Simulation summary

La3Ni7Cu2 in R-3m; DFT-r2SCAN; La 5d contribution to N(E_F) in states per eV per La atom: 0.59; La 4f contribution to N(E_F) in states per eV per La atom: 0.070; Ni 3d contribution to N(E_F) in states per eV per Ni atom: 0.45; Cu 3d contribution to N(E_F) in states per eV per Cu atom: 0.10
Zr₃Ti₂Ga₃ in P6₃/mcm; DFT-r2SCAN; Zr 4d contribution to N(E_F) in states per eV per Zr atom: 0.78; Ti 3d contribution to N(E_F) in states per eV per Ti atom: 0.90; Ga 4s contribution to N(E_F) in states per eV per Ga atom: 0.005; Ga 4p contribution to N(E_F) in states per eV per Ga atom: 0.20